We ran r²SCAN-D4/SMD//B3LYP-D4 on the oxidation by aqueous H2O2 of the Si–Si bond in silicon modeled as a SiH2(OH)–Si(SiH3)3 cluster (extra explicit H2O: 3, etchant: 1 mol/L, reaction type: multistep oxidation) (remark: this method missed its lab check; a structure keeps a stray imaginary mode) and found that its G(first intermediate, adduct) − G(separated reactants) at 25 °C is 54.1 kJ/mol.